| Compound | Space group | Case | Method | Remark | Result |
|---|---|---|---|---|---|
| IrCo3Si2 | No. 26 | - | GGA-PBEsol | - | DOS within ~0.4 eV of EF 0.872 states/eV per atom; spin polarization P close to the Fermi level -7.20 %; maximum atom-resolved spin moment 0.591 μB |
| Y2ZrPd9 | No. 123 | In(Pd) defect (site 4 of 4), sublattice concentration 1/18 | r2SCAN+D3(BJ)-ATM+SOC | - | DOS within ~0.4 eV of EF 0.185 states/eV per atom |
| Ga3AlN2Sb2 | P1 | - | DFT-LDA | - | DOS within ~0.4 eV of EF 0.190 states/eV per atom |
| Hf3CoSi3 | No. 12 | Sb(Si) defect (next to 3 Co, 5 Hf and 1 Si), doped with 5.56% antimony | r2SCAN meta-GGA | doubtful: the average over energy may be far from the value at the Fermi level itself, and can even change the other way | DOS within ~0.4 eV of EF 0.490 states/eV per atom |
| Mo3VSe4Te4 | No. 156 | Va(Te)^0 defect (site 3 of 4), supercell size: 36 atoms | rVV10 | doubtful: the moment doesn't fit the electron count, so bands are partly filled on this k-mesh | DOS within ~0.4 eV of EF 0.298 states/eV per atom; spin polarization P close to the Fermi level -13.71 %; net spin magnetic moment per cell 2.637 μB; maximum atom-resolved spin moment 0.859 μB |
| Cu3BiS4 | No. 121 | Co(Cu) defect (site 1 of 2), doped with 16.7% cobalt | r2SCAN+rVV10 | - | DOS within ~0.4 eV of EF 0.528 states/eV per atom |
| WB2 | No. 12 | - | r2SCAN-L | - | DOS within ~0.4 eV of EF 0.281 states/eV per atom |
| YB6 | No. 221 | - | MS-PBEl | - | DOS within ~0.4 eV of EF 0.119 states/eV per atom |
| AlB2-type ScB2 | No. 191 | - | DFT-LDA | - | DOS within ~0.4 eV of EF 0.296 states/eV per atom |
| MgLaPd2 | R-3m | neutral La vacancy, 64-atom cell | optB86b-vdW | - | DOS within ~0.4 eV of EF 0.463 states/eV per atom |
| Ti6CuZn | P4/mmm | Ag substituting for Cu, 1 in 4 | GGA-PBEsol | - | DOS within ~0.4 eV of EF 1.343 states/eV per atom |
| 6R-TaS2 | - | N(S) defect (site 1 of 4), sublattice concentration 1/16 | PBEsol+D3(BJ) | doubtful: the cells may differ in a second way, such as a distortion that only some of them made, so their differences needn't come from the stated change | DOS within ~0.4 eV of EF 0.453 states/eV per atom |
| Mg5LaY2 | No. 139 | - | r2SCAN meta-GGA | - | DOS within ~0.4 eV of EF 0.715 states/eV per atom |
| Ru3PtGa4 | R-3m | - | HSE06 hybrid DFT | - | DOS within ~0.4 eV of EF 0.205 states/eV per atom |
| AgCu3Zn4 | No. 123 | - | vdW-DF3-opt2 | - | DOS within ~0.4 eV of EF 0.252 states/eV per atom |
| Y5S6 | C2/m | neutral H interstitial, 33-atom cell | HSE06 hybrid DFT | - | DOS within ~0.4 eV of EF 0.276 states/eV per atom |
| K2TiFeO6 | No. 99 | v(Fe)^0 defect, supercell size: 40 atoms | GGA-PBEsol | - | DOS within ~0.4 eV of EF 0.290 states/eV per atom; spin polarization P close to the Fermi level 28.33 %; net spin magnetic moment per cell 5.11 μB; maximum atom-resolved spin moment 1.968 μB |
| Sn2SSeTe2 | C2/m | - | r2SCAN+SOC | - | DOS within ~0.4 eV of EF 0.233 states/eV per atom |
| MgAgF4 | No. 14 | - | HSE12 | - | DOS within ~0.4 eV of EF 0.208 states/eV per atom |
| Ti4InBiN2 | P-6m2 | P substituting for N, 1 in 8 | vdW-DF3-opt2 | - | DOS within ~0.4 eV of EF 0.671 states/eV per atom |
| SrNi2Sb2 | No. 129 | v(Sr)^0 defect, supercell size: 30 atoms | DFT-LDA | - | DOS within ~0.4 eV of EF 0.625 states/eV per atom |
| Hf2CoSi2 | No. 12 | - | GGA-PBEsol | - | DOS within ~0.4 eV of EF 0.594 states/eV per atom |
| Ag5InSn | No. 15 | v(In)^0 defect, supercell size: 28 atoms | GGA-PBEsol | - | DOS within ~0.4 eV of EF 0.277 states/eV per atom |
| ordered Zr0.5Ti0.5CuSi2 | No. 99 | v(Si)^0 defect (next to 4 Si, 2 Ti and 2 Zr), supercell size: 32 atoms | HSE06 hybrid DFT | - | DOS within ~0.4 eV of EF 0.344 states/eV per atom |